First-principles data

We ran DFT (r2SCAN) on barium monogermanide (space group Cmcm, no. 63) and found that its D_calc is 5.27 g/cc, its energy above the lowest-energy combination of other phases is -30 meV/atom, its atomisation energy per atom is 3.68 eV per atom and its electronic density of states at the Fermi level N(EF) is 0.23 per eV per atom.

When Pb3Th5 (space group P63/mcm, no. 193) is calculated with DFT (r2SCAN), the bulk modulus B0 is 74 GPa.

When a neutral vacancy on the bismuth sublattice in orthorhombic bismuth fluoride (Bi-rich conditions) is calculated with r2SCAN+rVV10, the formation energy E_f is 10.37 eV.

We ran r2SCAN+rVV10, without spin-orbit coupling, averaged at 300 K, over all directions on gadolinium zirconate (space group Fd-3m, no. 227) and found that its mean hole effective mass mh* is 1.56 m_0.